Calculated properties

Al substituting for Si (site 1 of 5) in SnSi5C6 (space group P3m1) (1 in 15) was studied in MACE-MPA-0+D3(BJ) (machine-learned potential), where its substitution energy equals 0.62 eV.
Within PBEsol, Pb3S2Se (space group I4/mmm) is found to have a theoretical band gap of 0.15 eV.
In substituting for Si in orthorhombic GeSiO4 (space group #65) (site fraction 1/4) was studied in PBE+D3(BJ) (remark: doubtful: it includes the strain energy of another functional's geometry), where its substitution energy equals 5.97 eV.
A neutral Mo-on-Cr antisite defect in trigonal WMo2CrN4 (space group #164) (32 atoms per supercell) was studied in r2SCAN, where its density of states within about 0.4 eV of the Fermi level equals 0.444 states/eV per atom.
Within PBEsol, Sb substituting for Sn in Co3InSnS2 (space group R-3m) (1 in 4) is found to have a lattice constant a of 5.218 Å, a lattice constant c of 13.35 Å, a mean distance from the doped site to its 6 nearest neighbours of 2.595 Å and a change in volume per atom of -0.226 %.
orthorhombic Mg3AsBi (space group #25) was studied in SevenNet-0 (machine-learned potential), where its highest zone-centre vibration of the computed cell equals 256.6 cm⁻¹.
An ultrathin sheet of monoclinic Zn2GeP2Cl2 (space group #5) (2-layer) was studied in PBE+D3(BJ), where its mean distance to the nearest neighbour equals 2.288 Å, its height between the outermost atoms equals 8.489 Å and its mean spacing of the layers equals 5.406 Å.
The neutral Ga vacancy (site 1 of 3) in trigonal Ga3AlAs4 (space group #156) (supercell size: 32 atoms, reference: pure elements) was studied in r2SCAN (remark: doubtful: it includes the strain energy of another functional's geometry), where its formation energy equals 3.94 eV.
Within MACE-MPA-0 (machine-learned potential), the (001) surface of W2Mo3 (space group C2/m) (8.1 Å film) is found to have a surface energy of 3.60 J/m2.
Measurements on bulk AlP (F-43m) find a band gap of 2.43 eV. wurtzite AlP(11-20) (space group #186) (film 11.7 angstroms in thickness) was studied in LDA, where its theoretical band gap equals 1.84 eV.
The neutral O vacancy (next to 1 Nb and 2 Ti) in orthorhombic NbWTi2O8 (space group #65) (24 atoms per supercell) was studied in PBEsol, where its mean outward shift of the defect site's first shell of neighbours equals 0.318 Å and its largest shift of a host atom equals 0.358 Å.
Within SevenNet-0 (machine-learned potential), tetragonal Hf2ZrCN2 (space group #107) is found to have a bulk modulus of 239 GPa.
monoclinic Mg4Zn4TeSe7 (space group #6) was studied in PET-OMat-S+D3(BJ) (machine-learned potential), where its volume equals 25.0 Å³/atom.
As measured, undoped BaTiO3 (P4mm) has a band gap of 3.1 eV (bulk). Within r²SCANh, Pb substituting for Ba in BaTiO3 (space group Amm2) (1 in 8) (remark: doubtful: the step to a band edge, which was taken from another method's bands, may not hold here) is found to have a theoretical widest gap near the Fermi level of 3.331 eV and a theoretical gap between filled and empty levels of 3.331 eV.
orthorhombic Hf3MoN4 (space group #31) was studied in PET-OMat-S (machine-learned potential), where its bulk modulus equals 268 GPa.
As measured, CoSi2 (Fm-3m) has a work function of 4.4 eV (approximate mid-value of reported values). The (110) surface of fluorite-type CoSi2 (space group Fm-3m) (5.6 Å film) was studied in LDA, where its work function equals 5.10 eV.
monoclinic MgZn3CdO5 (space group #8) was studied in PBEsol, where its density equals 5.471 g/cm³, its mean distance to the nearest neighbour equals 1.987 Å, its lattice constant a equals 10.92 Å, its lattice constant b equals 3.282 Å, its lattice constant c equals 8.073 Å and its β of the conventional cell equals 120.0 °.
Within LDA, Ga substituting for Co (site 4 of 4) in trigonal FeCo4Ni (space group #156) (+1% equibiaxial strain parallel to (0001), Ga doping level 25%) is found to have a density of states within about 0.4 eV of the Fermi level of 1.148 states/eV per atom, a spin polarisation near the Fermi level of -14.51 %, a net spin moment of the cell of 6.472 μB and a largest spin moment on one atom of 1.982 μB.
The (11-20) surface of LaAl2Ge2 (space group P-3m1) (6.5 Å film) was studied in PBE, where its density of states within about 0.2 eV of the Fermi level equals 0.329 states/eV per atom.
Within PBE, the (010) surface of W2MoGeSi5 (space group Fmm2) (13.6 Å film) is found to have a theoretical band gap of 0.00 eV.
Hf substituting for Ta in hexagonal TaNbN2 (space group #187) (site fraction 1/9) was studied in r2SCAN, where its density of states within about 0.4 eV of the Fermi level equals 0.208 states/eV per atom.
Within PBEsol, B2 MgSc (space group #221) is found to have a formation energy of -0.03 eV/atom.
Ge substituting for Ga in hexagonal InGaSSe (space group #187) (site fraction 1/8) was studied in LDA (remark: doubtful: the moment doesn't fit the electron count, so bands are partly filled on this k-mesh), where its net spin moment of the cell equals 0.553 μB and its largest spin moment on one atom equals 0.110 μB.
Within PBEsol, trigonal CrMn3Te4(10-10) (space group #164) (film 7.1 angstroms in thickness) (remark: not the ground state; doubtful) is found to have a magnetic moment of 1.91 μB/atom.